Calculated properties

According to TASK, a dangling bond on a twofold-coordinated N atom (two Si neighbors) close to the SiO₂/Si₃N₄ interface (0.4 Å into the amorphous Si3N4 from interface 1) (remark: one site in one model; shallow levels aren't counted) has a stable charge with the Fermi level at the VBM of amorphous Si3N4 of 0.00 e and a stable charge with the Fermi level at the CBM of amorphous Si3N4 of -1 e.